We ran SG4 on ordered Mo0.5W0.5V4 (space group P-1, No. 2) and found that its average volume per atom is 13.5 Å³ per atom. We ran HSE06 on Na3In3SeS5 (space group P31m) (at 1.5 GPa) and found that its average volume per atom is 21.1 Å³ per atom. When Re9C2N (space group P-62m, No. 189) is calculated with PBEsol, the average volume per atom is 12.2 Å³ per atom. We ran r2SCAN on Sr5BaO6 (space group C2/m, No. 12) and found that its average volume per atom is 17.9 Å³ per atom. We ran rVV10 on Sc2PdAg (space group P4/mmm) and found that its average volume per atom is 19.4 Å³ per atom. We ran HSE03 on PbFe2S4 (space group I4/m) and found that its average volume per atom is 23.9 Å³ per atom. We ran rev-vdW-DF2 on ZrS3 (space group P21/m) (+2.25% uniaxial strain along [100]) and found that its average volume per atom is 21.1 Å³ per atom. When Al4PAs2Sb (space group P-4m2, No. 115) is calculated with r²SCAN-L, the average volume per atom is 23.6 Å³ per atom. We ran r2SCAN on ZnMoN2 (space group P6_3/mmc, No. 194) and found that its average volume per atom is 9.8 Å³ per atom. We ran r²SCAN+D4 on ordered MgS0.5Se0.5 (space group I-42d, No. 122) and found that its average volume per atom is 24.2 Å³ per atom. We ran AM05 on Sn3Ge4C (space group P3m1, No. 156) (pressurized to 6 GPa) and found that its average volume per atom is 22.2 Å³ per atom. When Au4In7Cu (space group P-43m, No. 215) is calculated with r²SCAN+SOC, the average volume per atom is 22.5 Å³ per atom.